Ir (iridium) [I4/mmm, no. 139]; LDA; theoretical band gap: 0.00 eV [measured: Ir (fcc, Fm-3m): band gap 0 eV (a metal, no gap)]
TaMoZn4 [F-43m]; r2SCAN; resistivity at 300 K: 31.5 μΩ cm
InB4P2Sb3 [R3m], at 4 GPa; PBEsol (remark: without LO-TO splitting); top optical phonon: 746 cm⁻¹
Ru3InSi2 [P4/mmm]; r2SCAN; volume: 13.7 Å³ per atom
WVSi2 [P-6m2, no. 187]; SCAN; density of states within about 0.2 eV of the Fermi level: 0.554 states/eV per atom; mean Fermi velocity: 3.567 10⁵ m/s
In4Au4BiSb3 [P-43m, no. 215], in the unit cell of In4Ni4BiSb3; r2SCAN; mean distance to the nearest neighbour: 2.696 Å; mean distance from the Au site to its 8 nearest neighbours: 2.712 Å
GdCuO2 [P63/mmc], at 3 GPa; r2SCAN; net moment: 1.75 μB per atom
BaPt3Ga2 [P6/mmm, no. 191]; PBEsol; bulk modulus: 136 GPa
InAlSb2 [P-4m2, no. 115], (001) plane strained biaxially by +0.8%; HSE06; lattice constant a: 4.529 Å; lattice constant c: 12.61 Å; density: 4.948 g/cm³; mean distance to the nearest neighbour: 2.743 Å; shortest distance from Al to its first shell of neighbours: 2.699 Å; longest distance from Al to its first shell of neighbours: 2.709 Å
Hg2SnGeAsP3 [P1, no. 1]; r2SCAN; mean distance from As to its 4 nearest neighbours: 2.593 Å
Mo4S7Te [R3m]; LDA; lowest optical phonon at the zone centre (negative if imaginary): 90.59 cm⁻¹
Hf2TiS3 [P-62c]; HSE06; theoretical band gap: 0.00 eV
HgGaAlTe4 [I-4, no. 82]; r²SCAN+D3(BJ); mean electronic relative permittivity: 8.979; long-wavelength refractive index (mean over directions): 2.997
Mg3Cd5C4 [P-43m]; r2SCAN; volume: 15.2 Å³ per atom
Cu2SiSeTe2 [Cmc21, no. 36]; PET-OMat-S (machine-learned potential); volume: 24.7 Å³ per atom
3C-SiC [F-43m], +0.5% biaxial strain in the (111) plane; PBEsol; energy relative to the unstrained cell: 0.863 meV/atom; mean in-plane stress, positive in tension: 2.906 GPa
KLiNb2O6 [R3m, no. 160]; AM05; mean electronic relative permittivity: 5.164; long-wavelength refractive index (mean over directions): 2.272; birefringence (extraordinary less ordinary index): -0.146
SrMoAsO6 [P312, no. 149]; PBEsol; lowest optical phonon at the zone centre (negative if imaginary): 109.2 cm⁻¹
Ti3N4 (titanium(IV) nitride) [R-3m, no. 166]; LAK (remark: doubtful: it includes the strain energy of another functional's geometry); energy of formation: -1.44 eV per atom
AlAsO4 (aluminium arsenate) [I41/amd, no. 141]; HSE06+BSE; refractive index at 589 nm with excitons: 1.910 [measured: AlAsO4 (trigonal, P3121): refractive index 1.596 (at 589.6 nm)]
In3AlNSb3 [Amm2, no. 38]; PBEsol; volume: 27.6 Å³ per atom
La2P [Pnnm, no. 58]; PBEsol; longitudinal speed of sound in a polycrystal: 3.194 km/s; transverse speed of sound in a polycrystal: 1.643 km/s; elastic Debye temperature: 173.5 K
Fr2AgAsCl6 [Fm-3m, no. 225]; PET-MAD-S 1.6+D3(BJ) (machine-learned potential); bulk modulus: 36 GPa
La3InS6 [R3, no. 146]; SevenNet-0 (machine-learned potential) (remark: without LO-TO splitting); top optical phonon: 296 cm⁻¹
ScZn3 [P63/mmc], on the lattice of TiZn3; SCAN+rVV10; density of states within about 0.2 eV of the Fermi level: 0.444 states/eV per atom
Cs2AgAuTe2 [P-6m2, no. 187]; BEEF-vdW; bulk modulus: 21 GPa
Pb5Se4Te [R-3m], at 2 GPa; r2SCAN; lattice constant a: 4.365 Å; lattice constant c: 53.40 Å; density: 8.365 g/cm³; mean distance to the nearest neighbour: 3.071 Å; shortest distance from Pb to its first shell of neighbours: 3.054 Å; longest distance from Pb to its first shell of neighbours: 3.194 Å
Mg2Y2AgAu3 [I4mm]; r²SCAN+SOC; density of states within about 0.2 eV of the Fermi level: 0.474 states/eV per atom
CsNaCdO2 [C2/m, no. 12]; r2SCAN; volume: 19.5 Å³ per atom
BaLaS2F [P4/nmm, no. 129], (100) plane strained biaxially by +1%; revPBE0; theoretical smallest direct gap: 2.171 eV; energy relative to the unstrained cell: 1.615 meV/atom; mean in-plane stress, positive in tension: 0.965 GPa
InGaBi2 [P3m1]; r2SCAN; energy of formation: -0.02 eV per atom
VInF3 [Pm-3m], -2% biaxial strain in the (111) plane; r2SCAN; highest zone-centre vibration of the computed cell: 506.7 cm⁻¹; largest spin moment on one atom: 2.402 μB; energy relative to the unstrained cell: 2.788 meV/atom; mean in-plane stress, positive in tension: -1.547 GPa